DFT results

Formula	System	Method	Remark	Log10 of the equilibrium fractional coverage by the intact molecule, ignoring reactions (250 °C)
bare Pnma-NiSi(010) (b < a, c)	tricarbonyl(trimethylenemethane)ruthenium adsorbed, 1.13 nm² surface unit cell, gas-phase pressure of 10 Pa	transition-state theory on optB88-vdW//r2SCAN+rVV10	not checked against measurements; a lower, reacted state exists; the adsorbed molecule has a nearly broken bond; the slab has a lower form	-0.6